Calculated properties

We ran r2SCAN-D4/SMD//B3LYP-D4 on TaO(OH)2–OTaO(OH)2 + H3O⁺(aq) (Ta–O acid hydrolysis, Ta2O5 cluster model) (extra explicit H2O: 3, etchant: 1 mol/L, reaction type: hydrolysis) (remark: this method missed its lab check; includes the metal's uptake of water; the metal may hold too few waters; forms with a further bridge, which can be much lower, were left out) and found that its complexation free energy at 25 °C (reactant complex minus separated reactants) is -76.9 kJ mol⁻¹, its transition-state Gibbs energy with respect to the separated reactants (Ta–O scission, 25 °C) is -1.5 kJ mol⁻¹ and its relative free energy of the product complex (PC) at 25 °C, with the sum of the isolated reactants set to zero is -8.0 kJ mol⁻¹. When a Si antisite on the C site (Si_C) in 4H-SiC (4H polytype, charge +1, nearly C3v symmetry, local vibrational mode: the only one, in a phonon gap) is calculated with r2SCAN meta-GGA (remark: its lab check passed, but had no case like this; may depend on the cell's size and k-points), the isotopic shift Δν in the harmonic approximation (³⁰Si relative to ²⁸Si at the Si atom of the defect) is -10.0 cm^-1. We ran DD-r2SCAN on a Cu interstitial (Cu_i) in diamond cubic Si (No. 227) (charge-state-specific ground-state geometry) and found that its triply degenerate eigenvalue of the elastic dipole tensor (q = +1, E_F = E_v, > 0 for dilatation of the crystal) is 3.4 eV. When F⁻ attack on a Si(OSiH3)2(OH)-OH cluster representing SiO2 with Si–O bond rupture in aqueous medium (with 3 extra explicit water molecules and 1 M etchant, via an associative route) is calculated with LC-ωPBE-D3(BJ)/SMD//B3LYP-D4 (remark: this method missed its lab check; the change with temperature is unreliable), the log₁₀(k_TST/s⁻¹) per bond (80 °C, [etchant] = 1 M) is -3.5.